Simulation summary

Formula  Space group  System  Theory  Remark  Result
orthorhombic TaWMo  Fmm2, #42  (100) facet, 7.9 Å slab  DFT (PBEsol)  -  mean distance to the nearest neighbour 2.606 Å; distance between the film's outermost nuclei 6.343 Å; shortest distance between two atoms 2.533 Å
HfTiO4  P21/m  (010) surface, 5.5 Å film  DFT (PBE)  -  mean distance to the nearest neighbour 1.868 Å; distance between the film's outermost nuclei 4.859 Å; shortest distance between two atoms 1.792 Å
Fe4CoNi2  R-3m  (0001) surface, 5.7 Å film  DFT (PBE)  -  mean distance to the nearest neighbour 2.336 Å; distance between the film's outermost nuclei 4.620 Å; shortest distance between two atoms 2.310 Å
RuAsP  Pmn21  (100) surface, 7.3 Å film  DFT (PBEsol)  -  mean distance to the nearest neighbour 2.309 Å; distance between the film's outermost nuclei 5.792 Å; shortest distance between two atoms 2.249 Å
monoclinic PdNi₂  C2/c, #15  (001) facet, 4.2 Å slab  DFT (PBEsol)  -  mean distance to the nearest neighbour 2.458 Å; distance between the film's outermost nuclei 2.260 Å; shortest distance between two atoms 2.407 Å
monoclinic TiTaSi₄  C2/m, #12  (100) facet, 13.6 Å slab  DFT (r2SCAN)  -  mean distance to the nearest neighbour 2.527 Å; distance between the film's outermost nuclei 12.13 Å; shortest distance between two atoms 2.367 Å
orthorhombic ordered NbS₁.₅Te₀.₅  Pmn2₁, #31  2D sheet, 1-layer slab  PBE+D3(BJ)  -  mean distance to the nearest neighbour 2.513 Å; height between the outermost atoms 3.626 Å; lattice constant a 3.307 Å; lattice constant b 5.916 Å
hexagonal ordered Ta₀.₅Nb₀.₅C  P-6m2, #187  (11-20) facet, 7.5 Å slab  DFT-LDA  -  mean distance to the nearest neighbour 2.118 Å; distance between the film's outermost nuclei 5.907 Å; shortest distance between two atoms 2.020 Å
AlTaO4  Pbcn  (010) surface, 11.4 Å film  DFT (PBE)  -  mean distance to the nearest neighbour 1.846 Å; distance between the film's outermost nuclei 10.15 Å; shortest distance between two atoms 1.780 Å
NaTl-type LiCd  Fd-3m, #227  (111) facet, 11.5 Å slab  DFT (PBEsol)  -  mean distance to the nearest neighbour 2.791 Å; distance between the film's outermost nuclei 10.18 Å; shortest distance between two atoms 2.771 Å
rhombohedral SbBN₂  R3m, #160  (11-20) facet, 5.8 Å slab  DFT (PBEsol)  doubtful: the cells may differ in a second way, such as a distortion that only some of them made, so their differences needn't come from the stated change  mean distance to the nearest neighbour 1.685 Å; distance between the film's outermost nuclei 5.424 Å; shortest distance between two atoms 1.439 Å
orthorhombic TiMnGa₂  Pmmm, #47  (110) facet, 8.8 Å slab  DFT (PBEsol)  -  mean distance to the nearest neighbour 2.613 Å; distance between the film's outermost nuclei 6.969 Å; shortest distance between two atoms 2.576 Å
rhombohedral Y₂O₃  R-3c, #167  (0001) facet, 5.1 Å slab  DFT (PBE)  -  mean distance to the nearest neighbour 2.112 Å; distance between the film's outermost nuclei 3.742 Å; shortest distance between two atoms 2.071 Å
eta-AuSn4  Ccce  (001) surface, 9.8 Å film  DFT (r2SCAN)  -  mean distance to the nearest neighbour 2.787 Å; distance between the film's outermost nuclei 8.818 Å; shortest distance between two atoms 2.744 Å
orthorhombic ZrS₂  Pca2₁, #29  (100) facet, 6.4 Å slab  DFT (r2SCAN)  -  mean distance to the nearest neighbour 2.426 Å; distance between the film's outermost nuclei 5.324 Å; shortest distance between two atoms 2.339 Å
orthorhombic Ta₃Ge₂Si₄  C222, #21  (001) facet, 20.0 Å slab  DFT (PBE)  -  mean distance to the nearest neighbour 2.578 Å; distance between the film's outermost nuclei 18.14 Å; shortest distance between two atoms 2.508 Å